Within Stillinger-Weber (force field), Zn6S5Te (#5) is found to have a VRH shear modulus G of 29.06 GPa, a polycrystalline Young's modulus (Hill) of 77.69 GPa, a νH of 0.337, a polycrystalline P-wave velocity of 5.171 km/s, a polycrystalline transverse sound velocity of 2.566 km/s and a Debye temperature ΘD from the average sound velocity of 309.2 K.

Within MACE-MPA-0 (machine-learned potential), ZrNiCuAl (P-6m2) is found to have a VRH shear modulus G of 67.36 GPa, a polycrystalline Young's modulus (Hill) of 173.9 GPa, a C11 of 234.1 GPa, a C12 of 98.23 GPa, a C13 of 85.55 GPa and a C33 of 238.9 GPa.

Within PET-MAD-S 1.6 (machine-learned potential), Au3InAl intermetallic (#11) is found to have a VRH shear modulus G of 18.82 GPa, a polycrystalline Young's modulus (Hill) of 52.83 GPa, a νH of 0.404, a polycrystalline P-wave velocity of 3.033 km/s, a polycrystalline transverse sound velocity of 1.220 km/s and a Debye temperature ΘD from the average sound velocity of 153.5 K.

Within EAM (force field), Au3Ag4 intermetallic (#12) is found to have a VRH shear modulus G of 19.04 GPa, a polycrystalline Young's modulus (Hill) of 54.15 GPa, a νH of 0.422, a polycrystalline P-wave velocity of 3.177 km/s, a polycrystalline transverse sound velocity of 1.167 km/s and a Debye temperature ΘD from the average sound velocity of 152.4 K.